Simulation summary

LiZn2ScS4 (space group P-3m1) was studied in r2SCANh, where its magnetic moment equals 0.00 μB per atom. the Cr3Mn2 (210) surface (space group P-421m) was studied in r2SCAN+rVV10, where its surface energy equals 2.24 J/m². PtAlCrSe4 (space group P21/m) was studied in r2SCAN+rVV10, where its volume equals 21.8 Å³ per atom. HoFe4Al8 (space group I4/mmm) was studied in r²SCAN (remark: 4f moments left out), where its largest atomic moment equals 1.99 μB, its magnetisation equals 0.43 T, its size of the spin polarisation at Fermi level equals 45 % and its lead of parallel spins over the best other order equals 4 meV per magnetic atom. Within r²SCAN, Be7C2N2 (space group P-4m2) is found to have a density of 2.56 g/cm³, an energy above competing phases of 89 meV/atom and a cohesive energy of 5.29 eV/atom. Within r2SCAN+rVV10, TiCuSb (space group F-43m) is found to have a magnetic moment of 0.00 μB per atom. YBiHfO5 (space group Pbca) was studied in r2SCAN+rVV10, where its density equals 8.13 g/cm³, its energy above competing phases equals 23 meV/atom and its cohesive energy equals 6.58 eV/atom. orthoferrite YFeO3 was studied in r²SCAN, where its bulk modulus equals 193 GPa.